Calculated properties

Formula  Symmetry  System  Theory  Result
cubic NbBaO$_3$  -  -  r2SCAN+rVV10  computed band-gap energy 0.00 eV
Sn$_2$HgZnCu$_4$Se$_6$Te$_2$  Cm  under uniaxial strain of +3% in the [010] direction, other dimensions fixed  GGA-PBEsol  strain energy 5.920 meV per atom; uniaxial stress (tension positive) 2.625 GPa
InPt$_2$  P6$_3$/mmc  -  LDA  density of states N(E) averaged over approximately E$_F$ ± 0.2 eV 0.313 states/eV per atom
Ir3Cd7  Im-3m  -  SevenNet-0 (machine-learned potential)  formation energy from the elements 0.10 eV per atom